compound & symmetry & functional & hole mass within layers [m_e] & hole density of states mass [m_e] & effective density of valence states at 300 K [per cm³] & distance to the next valence band of its spin [eV] & distance to the valence top of the other spin [eV] \\
\hline
MgPu2I6 & C2/m & r²SCAN+rVV10 & 10 & 6.1 & 3.8e+20 & 0.03 & 2.49 \\
Cr$_2$O$_2$BrF & Pmm2, No. 25 & r²SCAN+U+rVV10 & 0.94 & 2.2 & 8.3e+19 & 0.51 & 0.42 \\
manganese gallium chloride MnGa$_2$Cl$_8$ & Pc, No. 7 & r²SCAN+U+rVV10 & 11 & 6.9 & 4.5e+20 & 0.00 & 0.36 \\
neptunium tin chloride Np$_2$SnCl$_8$ & C2/m, No. 12 & r²SCAN+rVV10 & 6.1 & 9.5 & 7.3e+20 & 0.00 & 1.31 \\
magnesium cobalt manganese oxide MgCo$_2$Mn$_4$O$_{12}$ & C2, No. 5 & r²SCAN+U+rVV10 & 3.2 & 10 & 8e+20 & 0.19 & 0.44 \\